TASK predicts that SrMgAsCl (space group R3m) has an electron effective mass of 0.45 m_e.
rVV10 predicts that hexagonal SnZnSeTe (space group P63mc) has an electron effective mass of 0.10 m_e.
DFT (LDA) predicts that monoclinic K4H2ClBr (space group P2/m) has an electron effective mass of 0.46 m_e.
DFT-PBEsol gives tetragonal CuGaBr4 (space group I-4) an electron effective mass of 0.38 m_e.
DFT-PBEsol gives monoclinic SnHfO3 (space group P21/m) an electron effective mass of 1.23 m_e.
TASK gives tetragonal BSi2P (space group I-42d) an electron effective mass of 0.28 m_e.
DFT-PBEsol gives tetragonal Mg4AsSe2Cl (space group I4/mmm) an electron effective mass of 0.32 m_e.
DFT (r2SCAN) predicts that monoclinic Fr2Cs3HBr4 (space group Cm) has an electron effective mass of 0.61 m_e.
HISS gives monoclinic Na2MoO2Se2 (space group C2/c) (remark: doubtful: it relaxed to a cell whose proportions differ from the given one's by over 8%) an electron effective mass of 1.26 m_e.
MS0 gives Na2CdThTe4 (space group P2/m) (remark: doubtful) an electron effective mass of 0.60 m_e.
DFT (r2SCAN) gives orthorhombic BeMg2O3 (space group Imm2) an electron effective mass of 0.40 m_e.
r2SCAN+D3(BJ)-ATM predicts that orthorhombic Cs4Au2PBi (space group Amm2) has an electron effective mass of 0.50 m_e.